Crystal	Space group	System	Functional	Remark	Result
a-Al2O3 with an OH site density of 7.2 sites/nm²	-	reaction O-H* + Ru(PhEt)(Et-chd) → O-Ru(PhEt)(Et-chd·H)* (Ru(PhEt)(Et-chd) = (1-ethyl-1,4-cyclohexadiene)(ethylbenzene)ruthenium), slab cell with a surface area of 1.11 nm²	HSE06-D3(BJ)//r2SCAN+rVV10	r2SCAN+rVV10 missed its lab check on barriers; a lower path may exist; crowded by its periodic images; one patch of a glass that a learned potential made; the slab has a lower form	surface reaction barrier starting from the adsorbed state 1.68 eV; ΔE‡ relative to the separated reactants 0.32 eV
TaZn2	P63/mmc	r2SCAN structure	r2SCAN + Boltzmann transport with a constant mean free path	this method missed its lab check; the mean Hall coefficient's sign depends on the scattering that is assumed; the bands' parts of the mean Hall coefficient nearly cancel, so unequal scattering could change even its sign	weak-field ordinary Hall coefficient at 295 K with the magnetic field along the a axis 7.72 ×10⁻¹⁰ m³/C; ordinary weak-field Hall coefficient at 295 K with the field along the c axis (negative for electron-like carriers) -3.61 ×10⁻¹⁰ m³/C; orientationally averaged weak-field ordinary Hall coefficient at 295 K 3.95 ×10⁻¹⁰ m³/C
amorphous SiO2 with 4.1 OH per nm²	-	reaction O-H* + Ta(NMe2)5 → O-Ta(NMe2)4* + HNMe2 (Ta(NMe2)5 = pentakis(dimethylamido)tantalum) at a full inhibitor layer of bis(dimethylamino)dimethylsilane (bound by SiMe2(NMe2)2 + H* → SiC4H12N* + C2H7N; 2.1 per nm²), 1.45 nm² cell, gas at 10 Pa	transition-state theory on HSE06-D3(BJ)//r2SCAN+rVV10	not checked against measurements; an unconfirmed saddle; one patch of a glass that a learned potential made; the slab has a lower form; with estimated vibrations	lg(r_net / s⁻¹) per site, competing pathways excluded, T = 150 °C -14.3; lg(r_net / s⁻¹) per site, competing pathways excluded, T = 250 °C -12.7; lg(r_net / s⁻¹) per site, competing pathways excluded, T = 350 °C -11.6
the reaction Mo(NH3)Cl4* → MoCl4* + NH3* on Mo/N-terminated β-Mo2N(001)	-	-	r2SCAN+rVV10//rev-vdW-DF2	this method puts whole depositions too far uphill; may include the slab's own magnetism; the program warned about an electronic state	reaction energy for separately adsorbed reactants and products -0.21 eV
reaction Ru(EtCp)2(g) + 37/3 O3(g) → Ru(s) + 14 CO2(g) + 9 H2O(g)	-	-	CCSD(T) with measured sublimation enthalpies	-	change in enthalpy on reaction, ΔH, at 298 K -99.55 eV
SrTiO3 perovskite with 2 Y on Ti sites and 1 oxygen vacancy per 8 f.u.	-	most stable configuration found, fully relaxed, P1 symmetry, pseudocubic a ≤ b ≤ c, clamped single-domain values at 0 K	r2SCAN+rVV10 with PBEsol's Born charges and ε∞	this method missed its lab check; the cell is polar, so this may be a frozen ferroelectric's response; omits the quantum motion that keeps real SrTiO3 non-polar	average static dielectric constant 30.1; static relative permittivity along the a axis 30.1; static relative permittivity along the b axis 33.9; zero-frequency relative permittivity for E ∥ c 26.3
one Sc atom on a freestanding ML h-BN membrane with a single N-site vacancy (V_N)	-	relaxed adsorption geometry, approach from above, periodic sheet of 71 atoms	HSE06+rVV10 on r2SCAN+rVV10 geometries	-	HOMO energy referenced to vacuum at the atom-bearing face -3.72 eV; bottom empty electronic level, measured from the vacuum level on the side where the atom sits -2.31 eV
*W(CH3) → *W(CH2) + *H on t-WSi2(112) (tetragonal phase, Si-terminated)	-	-	optB88-vdW//rev-vdW-DF2	the same calculation in rev-vdW-DF2 missed its lab check; the barrier may be too low, as DFT didn't follow the whole path	reaction barrier measured from the adsorbed reactant 0.78 eV
[Cu(H2O)4]+ + I- = [CuI(H2O)3] + H2O (aqueous)	-	-	ωB97M-V/C-PCM//B3LYP-D4 with no outer waters	the same calculation in ωB97M-V/SMD missed its lab check	log10 of the complex formation constant at 25 °C 7.7
reaction cyclo[C(CH2CH3)CH2CHCHCHCH]* → PhEt* + H* on Mo(110)	-	PhEt: ethylbenzene	r2SCAN+rVV10//rev-vdW-DF2	the same calculation in rev-vdW-DF2 missed its lab check	reaction barrier measured from the adsorbed reactant 0.07 eV
baddeleyite-type hafnium(IV) oxide	-	pair made of La replacing Hf and an O vacancy, charge 0, spin 1/2, on the O site with 3 Hf at a mean 2.08 Å, about C1 symmetry, nucleus: Hf with 6 O at 2.01 to 2.24 Å, 3.57 Å from the atom with the most spin	HSE	hardly checked against measurements for such a metal; the orbital term is left out, and may be large; the isotropic part lacks core polarization	hafnium-177 hyperfine interaction tensor eigenvalue closest to zero 95.6 MHz; ¹⁷⁷Hf principal hyperfine coupling constant (middle by magnitude) 98.8 MHz; largest-magnitude principal value of the ¹⁷⁷Hf hyperfine tensor 136 MHz
amorphous InGaZnO4 (a-InGaZnO4)	-	O atom (bonded to 1 In, 1 Ga and 2 Zn; 3.04 Å from the defect) at interstitial H (charge -1; as H on metal; nearest metals Zn at 1.6 Å, Zn at 1.7 Å, In at 3.2 Å, In at 3.2 Å and Ga at 3.3 Å)	r²SCAN	such values missed their lab check; a learned potential made the glass; usually not the lowest form at this charge	¹⁷O NMR quadrupolar coupling parameter C_Q 2.65 MHz; η (EFG) 0.15
amorphous WO3 with 4.1 OH per nm² (a model of tungsten's native oxide)	-	reaction Ru(tmm)(CO)3 → Ru(tmm)(CO)2* + CO (Ru(tmm)(CO)3 = tricarbonyl(trimethylenemethane)ruthenium) at a full inhibitor layer of (dimethylamino)trimethylsilane (bound by SiMe3(NMe2) + H* → SiC3H9* + C2H7N; 2.7 per nm²), less one molecule per cell,, 1.46 nm² cell, gas at 10 Pa	transition-state theory on HSE06-D3(BJ)//r2SCAN+rVV10	not checked against measurements; one patch of a glass that a learned potential made; with estimated vibrations	activation energy from the local Arrhenius slope for gaseous product desorption at 250 °C 0.15 eV; log10[k_des(product) (s⁻¹)] at 250 °C 12.6
reaction SiHI* → SiI* + H* on Si-terminated ZrSi2(021) (axes c < a < b)	-	-	harmonic transition-state theory on RPBE//rev-vdW-DF2	-	base-10 logarithm of the forward reaction rate constant in s⁻¹ at 200 °C 10.9; base-10 logarithm of the forward reaction rate constant in s⁻¹ at 300 °C 11.2; base-10 logarithm of the forward reaction rate constant in s⁻¹ at 400 °C 11.5; common logarithm of the rate constant of the back reaction in s⁻¹ per site, at 300 °C and unit coverages 5.4
added P atom in a-Ta2N	-	seeded in the largest open-volume sites and relaxed, site-averaged	RPBE on r2SCAN geometries	not checked against measurements; a learned potential made the glass; the glass settled further at some sites	solution energy with bulk phosphorus as the reference state -1.71 eV
Pt cluster of 5 atoms on the Si(111) surface, each top Si site bearing a single CH3	-	putative global minimum, unreacted with the surface	rev-vdW-DF2	the same calculation in r2SCAN+rVV10 missed its lab check; a larger cell may hold a lower, longer shape; rests on an intact structure that is metastable against reacting with the surface; the program warned about an electronic state	binding energy per atom relative to free atoms (positive = bound) 3.37 eV
pristine anatase TiO2(101)	-	ordered monolayer of the carboxylic acid C5H10O2 (R-COOH → RCOO* + H*, R = butyl, H* on a surface anion), surface density 2.58 molecules per nm², 1 in each cell	rev-vdW-DF2	-	number of gauche defects in the tails 0 per cell; average number of bonds anchoring the adsorbate to the surface 2 per molecule; mean bond length between adsorbate O and surface Ti 2.08 Å
gaseous MoHCl3(thf)2	-	thf: tetrahydrofuran	ωB97M-V//PBE0-D3(BJ)	-	ground-state spin multiplicity 3
gas-phase reaction Mo(OtBu)6 → Mo(OH)(OtBu)5 + Me2C=CH2	-	-	ωB97M(2)//PBE0-D3(BJ)	not checked against measurements	enthalpy change of the reaction at 298 K 59.9 kJ mol⁻¹
unsupported defect-free monolayer hexagonal BN carrying a single helium atom	-	TS geometry for crossing the membrane	r2SCAN+rVV10	-	vertical distance from the central plane of the sheet 0.09 Å; net Bader charge of helium -0.12 e; d_min(guest He–sheet B) 1.53 Å; d_min(guest He–sheet N) 1.58 Å; aperture expansion (mean in-plane nearest-neighbor displacement away from the guest) 0.11 Å; largest sheet-atom displacement 0.51 Å
clean W(110)	-	reaction HfCp2Me2 → Hf(C5H5)2Me* + Me* (HfCp2Me2 = bis(cyclopentadienyl)dimethylhafnium) at a full inhibitor layer of ethanol (bound by EtOH → C2H5O* + ½ H2; 6.7 per nm²), less one molecule per cell,, supercell area 1.48 nm², p_gas = 10 Pa	transition-state theory on r2SCAN+rVV10	not checked against measurements; a product has no bond to the surface, and might desorb; an unconfirmed saddle; the product can fall back, so it assumes a further step that takes 1 s; the reference layer relaxed to a lower form; with estimated vibrations	lg(r_net / s⁻¹) per site, competing pathways excluded, T = 150 °C -22.5; lg(r_net / s⁻¹) per site, competing pathways excluded, T = 250 °C -19.5; lg(r_net / s⁻¹) per site, competing pathways excluded, T = 350 °C -18.9
amorphous Ga2O3 (a-Ga2O3)	-	Ga atom (bonded to 4 O; 2.76 Å from the defect) at an O vacancy holding two H (charge +2; as one H on metal and a hydroxyl; the missing O was bonded to 3 Ga; nearest metals Ga at 1.8 Å, Ga at 1.9 Å, Ga at 2.2 Å, Ga at 2.8 Å and Ga at 2.9 Å)	r²SCAN	such values missed their lab check; a learned potential made the glass; the sign means little, as η is near 1	⁷¹Ga C_Q 22.4 MHz; η (EFG) 0.90
the gas-phase dissociation ZnMe(NSi2H6)⁺ → ZnMe + NSi2H6⁺ (rearranged)	-	-	ωB97M-V//ωB97X-D3(BJ)	not checked against measurements	dissociation energy (T = 0 K) 1.10 eV
interstitial O at the Σ5 (310)[001] symmetric tilt grain boundary in fluorite CoSi2	-	1.12 solute atoms/nm²	LAK + Landauer transport	the same calculation in r2SCAN missed its lab check on pure metals' clean boundaries; a lower structure may exist; may not be converged	ΔγGB (specific resistance change from the clean GB) -0.050 fΩ m²; ASR (area-specific resistance) 2.42 fΩ m²; average electron reflection coefficient 65.6 %; area-normalized Landauer conductance 0.2707 ×10¹⁵ S/m²